First-principles data

Formula, Method, Remark, Density of the dielectric [g/cm^3], Insulator ε_∞
amorphous Sc0.6Y0.4O0.91N0.39 on GaN, r²SCAN, a learned potential made the glass, 4.204, 4.769
amorphous Nd1O0.91N0.39 on 4H-SiC, r²SCAN, a learned potential made the glass, 6.301, 5.046
amorphous Nb2Ti2O9 on GaN, r²SCAN, a learned potential made the glass, 3.200, 3.854
a-Ti₀.₆Ga₀.₄O₁.₈/InSb interface, r²SCAN, a learned potential made the glass; this method failed its lab check, 3.787, 4.016
amorphous B0.7Si0.3O1.65 on GaN, r²SCAN, a learned potential made the glass, 1.842, 2.038
a-Y₂O₃/Si₃Ge interface, r²SCAN, a learned potential made the glass; this method failed its lab check, 4.997, 3.810
a-Ta₀.₉Nb₀.₁O₂.₅/GaN interface, r²SCAN, a learned potential made the glass, 6.322, 3.926
a-Ba₂La₂O₅/4H-SiC interface, r²SCAN, a learned potential made the glass, 5.266, 3.671